{"formula": "Ba2Pd4AuSn3", "sg": "P-4m2", "case": "Si substituting for Sn (5-fold site), 16.7% Si", "xc": "optPBE-vdW", "density of states N(E) averaged over approximately EF ± 0.4 eV [states/eV per atom]": 0.521}
{"formula": "Hf3Si2", "sg": "P4/mbm", "case": "Ni substituting for Hf (4-fold site), 1 in 18", "xc": "DFT (PBEsol)", "density of states N(E) averaged over approximately EF ± 0.4 eV [states/eV per atom]": 0.643}
{"formula": "Au₃BiCa₂", "sg": "No. 191", "case": "Mg-on-Ca substitution (MgCa) (next to 8 Au, 4 Bi and 2 Ca), doped with 25% magnesium", "xc": "DFT (PBEsol)", "remark": "doubtful", "density of states N(E) averaged over approximately EF ± 0.4 eV [states/eV per atom]": 0.337}
{"formula": "Al₄La₂Pt₃Sn", "sg": "No. 115", "case": "Ga-on-Sn substitution (GaSn), substitution level 1/4", "xc": "HSEsol", "density of states N(E) averaged over approximately EF ± 0.4 eV [states/eV per atom]": 0.490}
{"formula": "AgCo₃Ir₂", "sg": "No. 25", "xc": "r2SCAN meta-GGA", "density of states N(E) averaged over approximately EF ± 0.4 eV [states/eV per atom]": 1.000, "spin polarization near the Fermi level [%]": -40.12, "maximum spin magnetic moment on a single atom [μ_B]": 2.001}
{"formula": "CoHf₂Si₂", "sg": "No. 12", "case": "Ge-on-Si substitution (GeSi) (next to 3 Co, 5 Hf and 1 Si), substitution level 1/12", "xc": "HSE12s", "density of states N(E) averaged over approximately EF ± 0.4 eV [states/eV per atom]": 0.439}
{"formula": "cubic perovskite SrFeO3", "sg": "Pm-3m", "xc": "HSEsol", "density of states N(E) averaged over approximately EF ± 0.4 eV [states/eV per atom]": 0.076, "spin polarization near the Fermi level [%]": 99.48, "maximum spin magnetic moment on a single atom [μ_B]": 3.575, "lab value": "ordered moment 2.7 μB (cubic perovskite, for Fe, 77 K, stoichiometric, helical order)"}
{"formula": "AlIrMgRh", "sg": "No. 216", "xc": "r2SCAN+D3(BJ)-ATM", "density of states N(E) averaged over approximately EF ± 0.4 eV [states/eV per atom]": 0.285}
{"formula": "IrSrZn₂", "sg": "No. 194", "case": "Au-on-Zn substitution (AuZn), substitution level 1/16", "xc": "HSE12s", "remark": "doubtful: the cells may differ in a second way, such as a distortion that only some of them made, so their differences needn't come from the stated change", "density of states N(E) averaged over approximately EF ± 0.4 eV [states/eV per atom]": 0.418}
{"formula": "BaInPtZn", "sg": "No. 160", "case": "Al-on-Pt substitution (AlPt), substitution level 1/8", "xc": "r2SCAN+rVV10", "density of states N(E) averaged over approximately EF ± 0.4 eV [states/eV per atom]": 0.520}
{"formula": "Ag₈InTe₆", "sg": "No. 1", "case": "two dopants in close proximity", "xc": "DFT (PBEsol)", "density of states N(E) averaged over approximately EF ± 0.4 eV [states/eV per atom]": 0.274}
{"formula": "Ca₂CuO₃", "sg": "No. 71", "case": "Te-on-Ca substitution (TeCa), substitution level 1/10", "xc": "r2SCAN meta-GGA", "density of states N(E) averaged over approximately EF ± 0.4 eV [states/eV per atom]": 0.219}
{"formula": "PdAl", "sg": "P213", "case": "V substituting for Pd, 12.5% V", "xc": "PBEsol+SOC", "density of states N(E) averaged over approximately EF ± 0.4 eV [states/eV per atom]": 0.378, "net spin magnetization integrated over the cell [μ_B]": 3.074, "maximum spin magnetic moment on a single atom [μ_B]": 2.189, "maximum on-site orbital magnetic moment (absolute value) [μ_B]": 0.014}
{"formula": "CaPdAlSi2", "sg": "I-4m2", "xc": "r2SCAN meta-GGA", "density of states N(E) averaged over approximately EF ± 0.4 eV [states/eV per atom]": 0.200}
{"formula": "YTi2Pd9", "sg": "P4/mmm", "xc": "DFT (PBEsol)", "density of states N(E) averaged over approximately EF ± 0.4 eV [states/eV per atom]": 0.343}
{"formula": "La4YSn3", "sg": "I4/mcm", "xc": "TASK", "density of states N(E) averaged over approximately EF ± 0.4 eV [states/eV per atom]": 0.825}